Task: estimate the LDA on r2SCAN+rVV10 geometries result for a P42/nmc-phase Hf$_{0.5}$Zr$_{0.5}$O$_{2}$(100) slab between two Ti-terminated TiN(111) contacts held at the same potential (8 cation planes thick, ordered alloy, clamped to the polar phase's lattice, pseudocubic indices, fourfold axis in the plane along the polar phase's long axis, rock-salt TiN strained to fit the film, abrupt single-domain model) (remark: not checked against measurements).
Answer: absolute value of the out-of-plane field E$_{z}$ in the film 0.0 MV/cm

Q: What does r2SCAN+rVV10 give for the reaction N-SiH2Cl* + N2H4 → N-SiH2(NHNH2)* + HCl (co-reactant's ligand exchange; following N-H* + SiH2Cl2 → N-SiH2Cl* + HCl; the grafted Si is bonded to one NH of the surface) on β-Si$_{3}$N$_{4}$(0001) surface with 6.0 NH$_{2}$/nm² and 6.0 NH/nm² (1.50 nm² cell) (remark: not checked against measurements; other bonds change too)?
A: The reaction energy with both reactants and products at infinite separation is 0.47 eV, the energy change from separated reactants to products still adsorbed on the surface is -0.60 eV and the energy cost of desorbing the gaseous product from the surface is 1.07 eV.